Within rev-vdW-DF2, 1T-WS2 is found to have a formation energy of -0.68 eV/atom. As measured, WS2 (P63/mmc) has a formation enthalpy of -62 kcal/mol (298 K).

ordered AlAs0.2Sb0.8 (Imm2) was studied in SevenNet-0+D3(BJ) (machine-learned potential), where its formation energy equals -0.16 eV/atom.